ωB97X-D3(BJ) run on homogeneous gas-phase protolytic reaction between Hf(NH2)3Cl and NH3 producing Hf(NH2)4 and HCl finished: reaction entropy at 298 K and 1 bar = 4.5 J/(mol K), zero-point contribution to the reaction enthalpy = -12.9 kJ/mol
ωB97X-D3(BJ) run on gas-phase reaction HfCl4 + SiH(OSiH3)3 → Hf(Si(OSiH3)3)Cl3 + HCl, second reactant: a molecular model of a hydride; surface modeled: silica (remark: the new group bends back onto the metal, which a surface may not allow) finished: reaction entropy at 298 K and 1 bar = -8.5 J/(mol K), zero-point contribution to the reaction enthalpy = -8.4 kJ/mol
ωB97X-D3(BJ) run on gas-phase ligand exchange WO2Cl2 + CH3C(O)OH → WO2(CH3C(O)O)Cl + HCl finished: reaction entropy at 298 K and 1 bar = -27.9 J/(mol K), zero-point contribution to the reaction enthalpy = -11.9 kJ/mol
ωB97X-D3(BJ) run on the gas-phase reaction Hf(CH3O)3Cp + cyclo[NHSiH2NHSiH2] → Hf(NHSiH2NHSiH2OCH3)(CH3O)2Cp, second reactant: a molecular model of a silazane ring of two Si; surface modeled: silicon nitride (remark: the new group bends back onto the metal, which a surface may not allow; a structure keeps a stray imaginary mode) finished: reaction entropy at 298 K and 1 bar = -210.2 J/(mol K), zero-point contribution to the reaction enthalpy = 13.8 kJ/mol
ωB97X-D3(BJ) run on homogeneous gas-phase protolytic reaction between Rh(CH2CHCH2)3 and CH3SH producing Rh(CH2CHCH2)2(CH3S) and CH3CHCH2 finished: reaction entropy at 298 K and 1 bar = 25.5 J/(mol K), zero-point contribution to the reaction enthalpy = 4.3 kJ/mol
ωB97X-D3(BJ) run on the gas-phase ligand exchange Rh(C2H5)Cl2 + Zn(C2H5)2 → Rh(C2H5)2Cl + Zn(C2H5)Cl (remark: a ground state's spin is unsure) finished: reaction entropy at 298 K and 1 bar = -14.0 J/(mol K), zero-point contribution to the reaction enthalpy = 3.1 kJ/mol
ωB97X-D3(BJ) run on homogeneous gas-phase protolytic reaction between Mo(NH2)Cl4 and NH3 producing Mo(NH2)2Cl3 and HCl finished: reaction entropy at 298 K and 1 bar = -10.7 J/(mol K), zero-point contribution to the reaction enthalpy = -5.9 kJ/mol
ωB97X-D3(BJ) run on gas-phase abstraction MoH2(EtCp)2 + H → MoH(EtCp)2 + H2 finished: reaction entropy at 298 K and 1 bar = 18.6 J/(mol K), zero-point contribution to the reaction enthalpy = 1.1 kJ/mol
ωB97X-D3(BJ) run on homogeneous gas-phase protolytic reaction between AlH(CH3)2 and HBr producing Al(CH3)2Br and H2 finished: reaction entropy at 298 K and 1 bar = -25.6 J/(mol K), zero-point contribution to the reaction enthalpy = -2.4 kJ/mol
ωB97X-D3(BJ) run on the gas-phase oxidative addition Rh(acac)(cod) + CH4 → RhH(acac)(CH3)(cod), acac: acetylacetonate, cod: 1,5-cyclooctadiene (remark: a species has a lower, rearranged form) finished: reaction entropy at 298 K and 1 bar = -135.4 J/(mol K), zero-point contribution to the reaction enthalpy = 4.3 kJ/mol
ωB97X-D3(BJ) run on gas-phase reaction of Cu(acac)2 with SiH2Cl2 to form Cu(SiHCl2)(acac) and acetylacetone (Hacac), Hacac: acetylacetone (enol), acac: acetylacetonate finished: reaction entropy at 298 K and 1 bar = 41.4 J/(mol K), zero-point contribution to the reaction enthalpy = 5.1 kJ/mol
ωB97X-D3(BJ) run on protolytic cleavage of a ligand from In(CH3)3 by (CH3)3CNH2 yielding In((CH3)3CNH)(CH3)2 and CH4 in the gas phase finished: reaction entropy at 298 K and 1 bar = -40.3 J/(mol K), zero-point contribution to the reaction enthalpy = -1.3 kJ/mol
ωB97X-D3(BJ) run on homogeneous gas-phase protolytic reaction between ZrF3I and HI producing ZrF2I2 and HF finished: reaction entropy at 298 K and 1 bar = -3.8 J/(mol K), zero-point contribution to the reaction enthalpy = 6.8 kJ/mol
ωB97X-D3(BJ) run on gas-phase oxidative addition Rh(C2H4)Cp + HBr → RhH(C2H4)CpBr finished: reaction entropy at 298 K and 1 bar = -146.6 J/(mol K), zero-point contribution to the reaction enthalpy = 14.1 kJ/mol
ωB97X-D3(BJ) run on gas-phase protolysis Pt(CH3)2(cod) + HN(CH3)2 → Pt(N(CH3)2)(CH3)(cod) + CH4, cod: 1,5-cyclooctadiene finished: reaction entropy at 298 K and 1 bar = -43.0 J/(mol K), zero-point contribution to the reaction enthalpy = -1.8 kJ/mol
ωB97X-D3(BJ) run on vapor-phase ligand metathesis of WOF4 with SiH(CH3)3 giving WH(O)F3 and SiF(CH3)3 finished: reaction entropy at 298 K and 1 bar = 16.3 J/(mol K), zero-point contribution to the reaction enthalpy = -0.5 kJ/mol
PBE0-D3(BJ) run on gas-phase reaction Zr(OtBu)4 + HF → ZrF(OtBu)3 + tBuOH (remark: not checked against measurements) finished: reaction entropy at 298 K and 1 bar = 15 J/(mol K)
ωB97X-D3(BJ) run on vapor-phase ligand metathesis of Ga(C2H5)2F with Zn(C2H5)2 giving Ga(C2H5)3 and Zn(C2H5)F finished: reaction entropy at 298 K and 1 bar = -10.0 J/(mol K), zero-point contribution to the reaction enthalpy = -0.4 kJ/mol
ωB97X-D3(BJ) run on homogeneous gas-phase protolytic reaction between BCl3 and HBr producing BBrCl2 and HCl finished: reaction entropy at 298 K and 1 bar = 8.9 J/(mol K), zero-point contribution to the reaction enthalpy = 0.4 kJ/mol
ωB97X-D3(BJ) run on the gas-phase abstraction Ni(tmeda)Cl2 + NH2 → Ni(CH3N(CH3)CH2CHN(CH3)CH3)Cl2 + NH3, tmeda: tetramethylethylenediamine (remark: spin-contaminated) finished: reaction entropy at 298 K and 1 bar = 16.0 J/(mol K), zero-point contribution to the reaction enthalpy = 3.5 kJ/mol
ωB97X-D3(BJ) run on gas-phase protolysis Pt(acac)2 + (CH3)2NNH2 → Pt(CH3N(CH3)NH)(acac) + Hacac, Hacac: acetylacetone (enol), acac: acetylacetonate finished: reaction entropy at 298 K and 1 bar = 24.9 J/(mol K), zero-point contribution to the reaction enthalpy = -1.2 kJ/mol
ωB97X-D3(BJ) run on gas-phase ligand exchange Ti(CH3)2Cp2 + BH3 → TiH(CH3)Cp2 + BH2CH3 finished: reaction entropy at 298 K and 1 bar = 40.8 J/(mol K), zero-point contribution to the reaction enthalpy = -0.4 kJ/mol
ωB97X-D3(BJ) run on gas-phase ligand exchange Ti(CH3)2Cp2 + SiH3N(CH3)2 → Ti(N(CH3)2)(CH3)Cp2 + SiH3CH3 finished: reaction entropy at 298 K and 1 bar = -25.8 J/(mol K), zero-point contribution to the reaction enthalpy = 3.1 kJ/mol
ωB97X-D3(BJ) run on the gas-phase oxidative addition RhCp(CO) + HBr → RhHCpBr(CO) finished: reaction entropy at 298 K and 1 bar = -152.6 J/(mol K), zero-point contribution to the reaction enthalpy = 14.1 kJ/mol